First-principles data

crystal	symmetry	system	method	remark	result
a-InGaO (In:Ga = 1:2)	-	Ga atom (bonded to 5 O; 3.19 Å from the defect) at interstitial H (charge -1; as a hydroxyl; nearest metals Ga at 2.5 Å, Ga at 2.6 Å, In at 2.7 Å, In at 3.2 Å and Ga at 3.2 Å)	r²SCAN	such values missed their lab check; a learned potential made the glass; metals trap two of the electrons, and in HSE06 such forms are almost never as stable as charge +1	⁷¹Ga quadrupolar coupling constant C_Q 14.4 MHz; electric-field-gradient (EFG) asymmetry η 0.50
α-cristobalite SiO2(101) surface with 4.9 single silanol groups/nm²	-	reaction O-H* + SiCl4 + NMe3 → O-SiCl3* + NMe3·HCl (first ligand exchange), cell area 1.63 nm²	transition-state theory on HSE06-D3(BJ)//r2SCAN+rVV10 with a CCSD(T) cluster correction	r2SCAN+rVV10 missed its lab check on barriers; a lower path may exist	log10(k_f/s⁻¹) at 100 °C starting from the adsorbed pre-reaction complex 0.7; log10(k_f/s⁻¹) at 200 °C starting from the adsorbed pre-reaction complex 2.9; log10(k_f/s⁻¹) at 300 °C starting from the adsorbed pre-reaction complex 4.4; log10(k_f/s⁻¹) at 400 °C starting from the adsorbed pre-reaction complex 5.4
amorphous In-Ga-Zn oxide (In:Ga:Zn = 2:1:2)	-	O atom (bonded to 1 In, 1 Ga and 2 Zn; 3.05 Å from the defect) at interstitial H (charge -1; as H on metal; nearest metals Zn at 1.6 Å, In at 2.1 Å, In at 2.6 Å, In at 3.0 Å and In at 3.4 Å)	r²SCAN	not checked against measurements; a learned potential made the glass; usually not the lowest form at this charge; without the cell's charged background, about 0.2 eV higher per unit of positive charge; with the core hole its sign may differ	initial-state chemical shift of the O 1s binding energy from its mean in the defect-free film 0.04 eV; defect-induced initial-state shift in the O 1s binding energy of the same atom -0.24 eV
rutile SnO2	P4_2/mnm, tetragonal	F_O-In_Sn pair, global-minimum configuration found for each charge state	HSEsol	not checked against measurements	lowest eigenvalue of the elastic dipole tensor in charge state 0 (positive for lattice expansion) 2.4 eV; intermediate eigenvalue of the elastic dipole tensor in charge state 0 (positive for lattice expansion) 7.2 eV; P_1 in the 0 charge state (elastic dipole principal values ordered P_1 ≥ P_2 ≥ P_3, positive for dilatation of the crystal) 8.8 eV
oxygen vacancy near the a-La2O3/a-HfO2 interface	-	within a-HfO2, 5.4 Å beyond interface 1, first shell of 3 Hf	r²SCAN	one site in one model; shallow levels aren't counted; a lower structure may be missing	equilibrium trap charge state with E_F at E_v of a-La2O3 2 e; q at E_F = E_CBM of amorphous La2O3 -2 e
HCOO adsorbed on CH2CHCH2-precovered Ir(211) with 1.8 CH2CHCH2 per nm²	-	supercell area of 1.09 nm²	r2SCAN+rVV10//rev-vdW-DF2	the same calculation in rev-vdW-DF2 missed its lab check on clean surfaces	formation energy E_f with respect to gaseous H2O, CH4 and H2 0.54 eV; change in adsorption energy relative to the clean surface (positive = weaker binding) 0.08 eV
Nb2N	P-31m, trigonal	C interstitial migration, in its equilibrium configuration C kicks out a host N atom and occupies its site	PBEsol on rescaled r2SCAN geometries	not checked against measurements; the lowest interstitial has a host atom off its site, which may take a high barrier to reach; in the undisturbed crystal it would dissolve less, bind to vacancies more strongly and perhaps move faster; reaching this path from the most stable site may cost more	migration barrier for 3D diffusion without ZPE correction 3.51 eV; activation energy for three-dimensional migration including r2SCAN zero-point energy 3.46 eV
amorphous In-Ga oxide (In:Ga = 1:5)	-	Ga atom (bonded to 4 O at 1.82 to 1.89 Å) (the highest in coupling of 5 such), defect-free, quenched sample 6	LAK on r2SCAN geometries	such values missed their lab check; a learned potential made the glass	⁷¹Ga quadrupolar coupling constant C_Q 11.6 MHz
monoclinic HfO2	P21/c	Nb on Hf's site next to interstitial H, charge -1, C1 symmetry, local vibrational mode: the 2nd highest of 3	RPBE at r2SCAN's lattice	-	wave number within the harmonic approximation 1231 cm-1
amorphous SiO2 with one OH group per six Si atoms (Si36O75H6 model)	-	reaction Si-O + CH3OH → Si-OCH3 + H-O of one molecule with one Si-O bond, one representative site, d(Si–O) = 1.62 Å, ∠Si–O–Si = 128°, attacked Si bound to 4 O, leaving O to 2 Si	PBE0-D3(BJ) on r2SCAN+rVV10 geometries	the glass is a bond-switching model	calculated zone-centre energy gap of the cell prior to the molecule's arrival 8.18 eV; calculated supercell band gap at Γ with the unreacted molecule nearby 7.49 eV; calculated E_g(Γ) of the product cell 7.64 eV
reaction Ru(EtCp)2* → Ru(cyclo[C(CH2CH2)CHCHCHCH])(EtCp)* + H* on Al/Ru-terminated RuAl(110)	-	-	r2SCAN+rVV10//rev-vdW-DF2	this method puts whole depositions too far uphill; an adsorbate's ring lies on the surface, and has nearly left its metal; the slab's lower magnetic state isn't used	reaction energy relative to isolated adsorbed species, without coadsorbate interactions -1.72 eV
hydroxylated monoclinic ZrO2(-111), with 4.5 bridging OH per nm²	-	C atom (in C16H41HfN4; bonded to 3 H and C; one of 8 alike) of reacted Hf(NEt2)4 (turned into C16H41HfN4 (with H from the slab, on O)), coverage 0.56 per nm²	r2SCAN+rVV10	other products may be lower	r(C-H) 1.09 Å; d(C–C) 1.53 Å; height along the surface normal, measured from the adsorbate-free slab's topmost heavy atom 6.3 Å
BiSbTe3	P2/m, monoclinic	Ru_Bi, alloy with ordered site occupancies	DD-RSH-CAM + a hydrogenic model with r2SCAN's band mass	an unsure finite-size correction; spin-orbit coupling matters here, and is left out; less sure for a partly filled d or f shell; this method missed its lab check	trap level E_t − E_v (0/1-) 0.00 eV; trap depth E_c − E_t (0/1-) 0.47 eV
corundum (Al2O3)	-	Ta_i, total magnetic moment 1 μB for q = +4 and 0 μB for q = +3	HISS + one-dimensional multiphonon theory with HSE06 coupling	the same atoms are lower as another defect; a lower electronic state was found; an unsure charge correction; one vibration describes it poorly; other routes probably dominate; depends on where the coupling is taken; such values missed their lab check badly, and real capture can be far faster	direct multiphonon-emission cross section for conduction-band electron capture at room temperature, q = +4 4.8e-24 cm²
antipolar Pbca-ZrO2 with 3.12% of the host cations replaced by barium and 3.12% by molybdenum	-	relaxed lattice parameters and positions (zero stress), one Zr30BaMoO64 SQS, no configurational averaging	HSE06 on r2SCAN+rVV10 geometries	not checked against measurements	total energy difference with respect to the polar Pca2_1 polymorph -6.7 meV per formula unit
the gas-phase insertion MoBr4 + SiCl2 → Mo(SiBrCl2)Br3	-	-	collision theory for hard spheres 5 Å across	not checked against measurements; no saddle was found, and the real rate may be far lower; one step's saddle wasn't found in DFT; may be far slower at low pressure	upper limit to log₁₀ k at 100 °C (high-pressure limit, k in cm³ molecule⁻¹ s⁻¹) -9.6; upper limit to log₁₀ k at 200 °C (high-pressure limit, k in cm³ molecule⁻¹ s⁻¹) -9.6; upper limit to log₁₀ k at 300 °C (high-pressure limit, k in cm³ molecule⁻¹ s⁻¹) -9.5; upper limit to log₁₀ k at 400 °C (high-pressure limit, k in cm³ molecule⁻¹ s⁻¹) -9.5
Si2CN4	Aea2	interstitial Ta, with the pure elements as reservoirs	HSE	a lower state may be missing; a hybrid suits this metal reservoir poorly; not checked against measurements	energy of defect formation with the Fermi level at the gap centre 2.33 eV; most stable charge state with the Fermi level at midgap -1 e; defect formation energy at the valence band maximum (q = +4) -2.29 eV; defect formation energy at the valence band maximum (q = +3) -2.20 eV; defect formation energy at the valence band maximum (q = +2) -1.62 eV; defect formation energy at the valence band maximum (q = +1) -0.15 eV
beta-Ga2O3	C2/m, monoclinic	Se_O, 4-coordinate O site, mean O–Ga bond length 2.01 Å, spin-only moments 0 μB (charge +4) and 1 μB (charge +3), charge +3 in a higher-lying local minimum	DD-r2SCAN	it has rearranged away from the named sites; one charge is never the lowest (negative U); an unsure charge correction; such values missed their lab check	relaxation energy in charge state +4, from the equilibrium geometry of charge state +3 2.18 eV; dimensionless Huang–Rhys coupling constant S for the defect relaxing in charge state +4 from its charge +3 geometry 62; effective vibrational quantum ħΩ at charge +4 along the generalized coordinate Q between charge states +4 and +3 32 meV; effective vibrational quantum ħΩ at charge +3 along the generalized coordinate Q between charge states +4 and +3 38 meV
ScAl	Pm-3m, cubic	substrate-free layer, 0.48 nm thick, parallel to the (110) plane, 2-atomic-layer-thick film	r²SCAN	not checked against measurements	energy per atom relative to the bulk crystal at 0 K 0.665 eV/atom; surface excess energy based on nominal area at 0 K 1.32 J m⁻²
TiN(111), with a full layer of O in the places of the next N, and H on one O in three	-	C atom (in a molecule with no bond to the surface; bonded to 3 H and O) of intact adsorbed MeOH, coverage 1.08 per nm²	RPBE ΔSCF on r2SCAN+rVV10 geometries	its lab check passed, but had no case like this; an idealized termination; the hole is probably overscreened in this small cell; a charge-transfer final state, so the main line may lie higher	C 1s BE (vs. E_F, one-point calibration to experiment) 287.31 eV
V_O + 2 H near the a-ZrO2/a-SiO2 interface	-	1.2 Å into the a-ZrO2 from interface 1	HSE	one site in one model; the passivant doesn't stay bonded at the defect; this method missed its lab check	isotropic 91Zr hyperfine parameter at the most spin-polarized atom in charge state +3 -157.9 MHz
one Co adatom on the Rh(111) surface biaxially compressed by 1.5%	-	-	transition-state theory on RPBE with PBEsol's prefactor	not checked against measurements; only a scale, as the barrier is under 3 kT	surface-diffusion hop rate per path, lowest-barrier direction, 400 °C 2.5e+11 s⁻¹
CoSi2	Fm-3m, cubic	additional atom of germanium, in a Co site, the original Co pushed off it	RPBE	not checked against measurements; probably only metastable against splitting into two defects	ΔE_f relative to the most stable Ge site (Co-rich limit set by E_f = 0 for a native defect) 1.46 eV; ΔE_f relative to the most stable Ge site (Si-rich limit set by E_f = 0 for a native defect) 1.15 eV; formation energy relative to the most stable Ge site, at the midpoint of the chemical potential range 1.23 eV
(0001) face of hexagonal-phase La2O3 after hydroxylation, with OH at an areal density of 10.0 nm⁻²	-	O atom (in C2H3O2; bonded to C, and to La of the surface; accepting an H bond from O) of the adsorbed product of the step OH* + AcOH → OAc* + H2O, adsorption density 0.83 nm⁻²	r2SCAN ΔSCF on r2SCAN+rVV10 geometries	its lab check passed, but had no case like this; one of several forms of this termination; the surface is metastable, as it has a lower form; the substrate's O line converged slowly; the product may have lower forms	ΔBE_initial(O 1s) vs. substrate peak 2.11 eV
a-InZnO (In:Zn = 1:2)	-	O atom (bonded to 4 In; 2.38 Å from the defect) at interstitial H (charge -1; as a hydroxyl; nearest metals In at 2.5 Å, In at 2.6 Å, In at 2.8 Å, In at 2.9 Å and In at 3.3 Å)	LAK on r2SCAN geometries	such values missed their lab check; a learned potential made the glass; metals trap two of the electrons, and in HSE06 such forms are almost never as stable as charge +1; includes a lasting rearrangement of the glass	nuclear quadrupole coupling constant C_Q of ¹⁷O 1.67 MHz
LiF(100)	-	ligand transfer F* + SiF3Cl → Cl* + SiF4, which hands Cl to a top Li atom (originally bonded to 5 F), 1.18 nm² cell	RPBE//r2SCAN+rVV10	not checked against measurements	pre-reaction adsorption energy, negative for a bound state 0.48 eV; reaction energy from the separated reactants to the separated products -0.02 eV; ΔE_rxn (separated reactants → adsorbed products, before desorption) 0.25 eV; E_des of the gaseous product -0.27 eV
ZrCl4 on a GaAs(110) slab terminated by one OH per top Ga atom and one H per top As atom	-	coverage 0.74 per nm², reacted: split into ZrCl3 (on O) and Cl (on Ga), 1 Zr-Cl bond opened	r2SCAN+rVV10	not checked against measurements; the surface is metastable, as it has a lower form; other products may be lower	adsorption energy of the reacted state relative to the gas-phase molecule (negative if exothermic) -2.07 eV
ordered Hf0.5Zr0.5O2	Pc, monoclinic	Al_Hf, total magnetic moment 2 μB for q = +1 and 1 μB for q = 0	DD-r2SCAN	the same atoms are lower as another defect; such values missed their lab check	vertical photoluminescence energy for electron capture at charge +1 3.83 eV
TaC	Fm-3m	free-standing 0.44 nm diameter [100] nanowire, 6 atoms per repeat, as Ta3C3	PBEsol on rescaled r2SCAN geometries	-	g(E_F), electronic density of states per atom at the Fermi level 0.443 states/(eV atom)
Mn diffusion along the coincidence interface of Ru(0001) with β-Si3N4(0001)	-	25:3 lattice match, 30° rotation, strains of 2.6% and 2.6% in Si3N4	r²SCAN	this method missed its lab check; an idealized interface	activation energy for diffusion along [2-1-10] (including any defect formation energy) 3.07 eV; activation energy for diffusion along [01-10] (including any defect formation energy) 3.07 eV; activation energy in the easiest direction minus the bulk value -1.91 eV; lowest grain-boundary diffusion activation energy relative to bulk, including the segregation energy -2.69 eV
free-standing (001) slab of polar orthorhombic (Pca21) ZrO2 with 6 cation layers	-	polar axis [001], 1×2 slab with 2 OH⁻ added to the positively poled face and 2 H⁺ to the negatively poled face, 2 Zr replaced by Gd and 1 O removed per 53 Å² cell, Gd in the outermost cation layer of the positively poled face	r2SCAN on r2SCAN+rVV10 geometries	the same calculation in r2SCAN+rVV10 missed its lab check; includes a lasting rearrangement of the host; the doped film is only metastable with the dopants in the middle; includes a rearrangement of a face with the dopants in the middle	ΔE_seg with respect to the film centre (negative favours segregation) -0.217 eV per Gd
protolytic elimination of HCl from WO(CH3O)3Cl + CH3OH to form WO(CH3O)4 in the gas phase	-	-	PBE0-D3(BJ)//ωB97X-D3(BJ)	the same calculation in ωB97M-V missed its lab check on transition metals' reaction enthalpies	ΔH_r(T = 298 K) 26.6 kJ/mol